First-principles data

compound & case & theory & remark & result \\
\hline
Ga$_2$O$_3$ in the amorphous state & O atom (bonded to 3 Ga; 3.30 Å from the defect) at an O vacancy holding two H (charge +2; as one H on metal and a hydroxyl; the missing O was bonded to 4 Ga; nearest metals Ga at 1.8 Å, Ga at 2.1 Å, Ga at 2.2 Å, Ga at 2.4 Å and Ga at 3.3 Å) & LAK on r²SCAN geometries & such values missed their lab check; a learned potential made the glass & nuclear quadrupole coupling constant C_Q of ¹⁷O 5.17 MHz \\
InGaZnO$_4$ in a low-density amorphous state at 5.24 g/cm³ & O atom (bonded to 2 In and 2 Zn; 3.50 Å from the defect) at an O vacancy holding one H (charge +1; as H on metal; the missing O was bonded to 2 In, 1 Ga and 1 Zn; nearest metals Ga at 1.8 Å, Zn at 2.0 Å, In at 2.5 Å, In at 3.1 Å and In at 3.7 Å) & r²SCAN & such values missed their lab check; a learned potential made the glass; the sign means little, as η is near 1 & nuclear quadrupole coupling constant C_Q of ¹⁷O -1.19 MHz; quadrupole asymmetry parameter η 0.98 \\
a-InGaZnO (In:Ga:Zn = 1:3:2) & O atom (bonded to 1 In and 2 Ga; 2.70 Å from the defect) at interstitial H (charge -1; as H on metal; nearest metals In at 1.8 Å, Ga at 2.7 Å, Ga at 2.7 Å, Zn at 2.8 Å and Zn at 2.9 Å) & r²SCAN & such values missed their lab check; a learned potential made the glass; usually not the lowest form at this charge & nuclear quadrupole coupling constant C_Q of ¹⁷O 5.69 MHz; quadrupole asymmetry parameter η 0.05 \\
a-InGaZnO (In:Ga:Zn = 2:2:1) & O atom (bonded to 1 In and 2 Ga; 2.51 Å from the defect) at interstitial H (charge -1; as H on metal; nearest metals In at 1.8 Å, Ga at 2.7 Å, In at 2.9 Å, Ga at 3.3 Å and Ga at 3.7 Å) & HSE06 on r²SCAN geometries & such values missed their lab check; a learned potential made the glass; usually not the lowest form at this charge; includes a lasting rearrangement of the glass & nuclear quadrupole coupling constant C_Q of ¹⁷O 5.38 MHz \\